{"compound": "K2NaGaP2", "space_group": "Ibam", "system": "at 300 K", "method": "r2SCAN+rVV10", "κ_L ∥ a (within one 100 nm grain) [W m-1 K-1]": 1.9, "single-grain lattice thermal conductivity κ_l (b axis, 100 nm grain) [W m-1 K-1]": 1.2, "κ_L along c in a single 100 nm grain [W m-1 K-1]": 2.9}
{"compound": "BaCuPO4F", "space_group": "No. 19", "system": "at T = 600 K", "method": "DFT-r2SCAN", "κ_L ∥ a (within one 100 nm grain) [W m-1 K-1]": 0.82, "single-grain lattice thermal conductivity κ_l (b axis, 100 nm grain) [W m-1 K-1]": 1.2, "κ_L along c in a single 100 nm grain [W m-1 K-1]": 1.1}
{"compound": "RhTbO3", "space_group": "No. 62", "system": "at T = 300 K", "method": "DFT-r2SCAN", "κ_L ∥ a (within one 100 nm grain) [W m-1 K-1]": 4.7, "single-grain lattice thermal conductivity κ_l (b axis, 100 nm grain) [W m-1 K-1]": 4.1, "κ_L along c in a single 100 nm grain [W m-1 K-1]": 3.8}
{"compound": "Ta2TiO6", "space_group": "No. 136", "system": "at T = 300 K", "method": "r2SCAN+U", "κ_L ∥ a (within one 100 nm grain) [W m-1 K-1]": 5.8, "single-grain lattice thermal conductivity κ_l (b axis, 100 nm grain) [W m-1 K-1]": 5.8, "κ_L along c in a single 100 nm grain [W m-1 K-1]": 4.2}
{"compound": "LiYSiO4", "space_group": "P21/c", "system": "at 600 K", "method": "DFT-r2SCAN", "κ_L ∥ a (within one 100 nm grain) [W m-1 K-1]": 3.4, "single-grain lattice thermal conductivity κ_l (b axis, 100 nm grain) [W m-1 K-1]": 2.8, "κ_L along c in a single 100 nm grain [W m-1 K-1]": 2.6}
{"compound": "Sm4N2S3", "space_group": "No. 12", "system": "at T = 300 K", "method": "DFT-r2SCAN", "κ_L ∥ a (within one 100 nm grain) [W m-1 K-1]": 2.7, "single-grain lattice thermal conductivity κ_l (b axis, 100 nm grain) [W m-1 K-1]": 7.1, "κ_L along c in a single 100 nm grain [W m-1 K-1]": 3.1}
{"compound": "Ga2Sr3N4", "space_group": "No. 52", "system": "at T = 600 K", "method": "DFT-r2SCAN", "κ_L ∥ a (within one 100 nm grain) [W m-1 K-1]": 1.4, "single-grain lattice thermal conductivity κ_l (b axis, 100 nm grain) [W m-1 K-1]": 1.8, "κ_L along c in a single 100 nm grain [W m-1 K-1]": 1.2}
{"compound": "MnMg4O5", "space_group": "No. 12", "system": "at T = 600 K", "method": "r2SCAN+U", "κ_L ∥ a (within one 100 nm grain) [W m-1 K-1]": 5.8, "single-grain lattice thermal conductivity κ_l (b axis, 100 nm grain) [W m-1 K-1]": 7.4, "κ_L along c in a single 100 nm grain [W m-1 K-1]": 5.0}
{"compound": "V2Ti3O9", "space_group": "No. 15", "system": "at T = 300 K", "method": "r2SCAN+U", "κ_L ∥ a (within one 100 nm grain) [W m-1 K-1]": 4.3, "single-grain lattice thermal conductivity κ_l (b axis, 100 nm grain) [W m-1 K-1]": 4.7, "κ_L along c in a single 100 nm grain [W m-1 K-1]": 5.0}
{"compound": "InGeAsS", "space_group": "No. 156", "system": "at T = 300 K", "method": "r2SCAN+rVV10", "κ_L ∥ a (within one 100 nm grain) [W m-1 K-1]": 11, "single-grain lattice thermal conductivity κ_l (b axis, 100 nm grain) [W m-1 K-1]": 11, "κ_L along c in a single 100 nm grain [W m-1 K-1]": 1.1}
{"compound": "CoNb2O6", "space_group": "Pbcn", "system": "at 300 K", "method": "r2SCAN+U", "κ_L ∥ a (within one 100 nm grain) [W m-1 K-1]": 3.3, "single-grain lattice thermal conductivity κ_l (b axis, 100 nm grain) [W m-1 K-1]": 3.6, "κ_L along c in a single 100 nm grain [W m-1 K-1]": 5.2}
{"compound": "NbBa2N3", "space_group": "No. 15", "system": "at T = 300 K", "method": "DFT-r2SCAN", "κ_L ∥ a (within one 100 nm grain) [W m-1 K-1]": 1.8, "single-grain lattice thermal conductivity κ_l (b axis, 100 nm grain) [W m-1 K-1]": 1.2, "κ_L along c in a single 100 nm grain [W m-1 K-1]": 1.4}
{"compound": "Mn2LaSiN", "space_group": "No. 63", "system": "at T = 300 K", "method": "DFT-r2SCAN", "κ_L ∥ a (within one 100 nm grain) [W m-1 K-1]": 6.6, "single-grain lattice thermal conductivity κ_l (b axis, 100 nm grain) [W m-1 K-1]": 4.6, "κ_L along c in a single 100 nm grain [W m-1 K-1]": 6.4}
{"compound": "magnesium metasilicate", "space_group": "No. 61", "system": "at T = 600 K", "method": "DFT-r2SCAN", "κ_L ∥ a (within one 100 nm grain) [W m-1 K-1]": 4.8, "single-grain lattice thermal conductivity κ_l (b axis, 100 nm grain) [W m-1 K-1]": 2.9, "κ_L along c in a single 100 nm grain [W m-1 K-1]": 2.5}
{"compound": "TlCr3S5", "space_group": "C2/m", "system": "at 600 K", "method": "DFT-r2SCAN", "κ_L ∥ a (within one 100 nm grain) [W m-1 K-1]": 0.62, "single-grain lattice thermal conductivity κ_l (b axis, 100 nm grain) [W m-1 K-1]": 2.9, "κ_L along c in a single 100 nm grain [W m-1 K-1]": 0.96}
{"compound": "pyrolusite (manganese dioxide)", "system": "at T = 600 K", "method": "r2SCAN+U", "κ_L ∥ a (within one 100 nm grain) [W m-1 K-1]": 14, "single-grain lattice thermal conductivity κ_l (b axis, 100 nm grain) [W m-1 K-1]": 14, "κ_L along c in a single 100 nm grain [W m-1 K-1]": 27}